DFT results

Rh(cyclo[C(CH2)CHCHCHCH])(chd) adsorbed on Rh(211), chd: 1,3-cyclohexadiene | optB88-vdW//rev-vdW-DF2 (remark: the same calculation in rev-vdW-DF2 missed its lab check; a bond is so stretched that an adsorbate may be little more than its pieces) | formation energy (against Rh(s), CH4(g) and H2(g)): 9.00 eV
InGaZnO4 in P2/m, Fe on Ga's site, Ga and Zn ordered in rows, charge +1, spin 2, about Cs symmetry, nucleus: O with 1 Fe at 1.83 Å and 2 Zn at 2.00 Å, 1.83 Å from the atom with the most spin | DD-PBE0 on HSE06 geometries | isotropic ¹⁷O hyperfine coupling a: -12.7 MHz | axial ¹⁷O hyperfine coupling b (A∥ = a + 2b): 1.08 MHz | net spin on the atom (in its Voronoi cell): 0.157 electrons